Computed values

Within r2SCAN+rVV10, a metal-ferroelectric-metal stack of (111)-oriented Pca2_1 Hf0.5Zr0.5O2 and Ir(111) electrodes at zero bias (6 cation planes thick, ordered alloy, fcc Ir strained to fit the film, abrupt single-domain model, polarization counted from cubic fluorite, with 1/2 O removed and 1/2 F added for each outermost cation at its top interface, polarized toward the top interface, at the interface that the polarization points toward) (remark: not checked against measurements) is found to have an areal density of contacts from the film's O to the electrode's Ir of 4.4 per nm², a shortest length of contacts from the film's O to the electrode's Ir of 2.02 Å, a mean length of contacts from the film's O to the electrode's Ir of 2.06 Å, an areal density of contacts from the film's Hf to the electrode's Ir of 15.5 per nm², a shortest length of contacts from the film's Hf to the electrode's Ir of 2.82 Å and a mean length of contacts from the film's Hf to the electrode's Ir of 3.24 Å.